With r2SCAN+rVV10, we obtain for the band of the bend of GeH bonded to Cl and two Si (the higher in wavenumber of 2 such; one mode per cell) at the reacting site before the step Cl* + H* → HCl(g) (with one atom from each of two neighbouring top atoms that aren't dimerised (GeH-Cl and GeH-H); each site atom also has an outer H) on (2×1) Si(001) with H termination everywhere else (2.4 nm² cell) (remark: not checked against measurements; this method's intensities are noisy on Si and Ge, and weak ones by twofold or more) an infrared intensity (per cell, field normal to the surface) of 7.5 km/mol.